{"compound": "rutile hafnium(IV) oxide", "space_group": "#136", "system": "F_O defect, doped with 25% fluorine", "method": "r2SCAN meta-GGA", "lattice constant a [Å]": 5.048, "lattice constant c [Å]": 3.075, "mean distance from the doped site to its 3 nearest neighbours [Å]": 2.286, "change in volume per atom [%]": 5.014}
{"compound": "PtPdGeSi(100) surface", "space_group": "#31", "system": "8.9 Å slab", "method": "DFT (PBE)", "work function [eV]": 4.59}
{"compound": "rutile molybdenum(IV) oxide(100) surface", "system": "11.7 Å slab", "method": "DFT (PBE)", "density of states within about 0.2 eV of the Fermi level [states/eV per atom]": 0.384, "spin polarisation near the Fermi level [%]": 29.40, "largest spin moment on one atom [μB]": 1.832}
{"compound": "Ga4Te3Se", "space_group": "#156", "system": "V_Ga⁰ defect (site 2 of 4), calculated in a cell of 32 atoms", "method": "r2SCAN+D3(BJ)", "remark": "doubtful", "net spin moment of the cell [μB]": 0.334, "largest spin moment on one atom [μB]": 0.043}
{"compound": "WMo2S6", "space_group": "#8", "system": "isolated sheet, 4-layer", "method": "PBE+D3(BJ)", "remark": "doubtful", "ionization potential [eV]": 5.04}
{"compound": "Na2PtC2", "space_group": "#164", "system": "V_Na⁰ defect, 30-atom supercell, referenced to the pure elements", "method": "MACE-MPA-0 (machine-learned potential)", "formation energy [eV]": 1.49}
{"compound": "WGeSi", "space_group": "#129", "method": "DFT (PBEsol)", "volume [Å³ per atom]": 14.2}
{"compound": "Hf5ZrN6", "space_group": "#10", "system": "V_Hf⁰ defect (site 3 of 3), calculated in a cell of 24 atoms", "method": "DFT (PBEsol)", "mean outward shift of the defect site's first shell of neighbours [Å]": 0.096, "largest shift of a host atom [Å]": 0.101}
{"compound": "ZrSeTe", "space_group": "#156", "system": "isolated sheet, 2-layer", "method": "DFT (PBE)", "density of states within about 0.2 eV of the Fermi level [states/eV per atom]": 0.243}
{"compound": "ZrSSe", "space_group": "#160", "method": "LDA (VWN)", "mean Fermi velocity [10⁵ m/s]": 1.853}
{"compound": "MgZnO2", "space_group": "#123", "method": "DFT (PBEsol)", "static dielectric constant": 16.1}
{"compound": "CoNiAs2", "space_group": "P-3m1", "system": "(11-20) surface, 5.4 Å film", "method": "r2SCAN meta-GGA", "density of states within about 0.2 eV of the Fermi level [states/eV per atom]": 0.715}